O dangling bond (backed by one Si) with added CH3 near the interface of SiO2 on Si0.75Ge0.25(001) strained to Si, a-SiO2 side of interface 1, d = 5.4 Å
functional: HSE06
remark: one site in one model; has a partly filled orbital; the site was built around H, so may be tight; a lower structure may be missing; not checked against measurements
binding energy (positive if bound) relative to a free CH3 radical (charge 0 before and after): 4.13 eV